First-principles data

Within PBEsol, the band of the antisymmetric Si-O stretch of O bonded to two Si (one mode per cell) at the reacting site after the step O-H* + SiH2I2 → O-SiH2I* + HI on α-cristobalite SiO2(101) with 4.9 single silanols per nm² (1.6 nm² cell) (remark: the product may have lower forms) is found to have a mean internuclear distance r of the bonds taking part in the stretch of 1.621 Å.
Within r²SCAN+rVV10, the band of the antisymmetric Mo-Cl stretch of Cl bonded to Mo (the higher in wavenumber of 2 such; one mode per cell) at the reacting site after the step Si-H* + MoCl5 → Si-MoCl4* + HCl on Si(100)-(2×1), with one H on each dimer atom (1.2 nm² cell) (remark: the product may have lower forms) is found to have a mean internuclear distance r of the bonds taking part in the stretch of 2.245 Å and a Cartesian force constant of the bonded pair projected onto the bond axis of 13.7 eV/Å².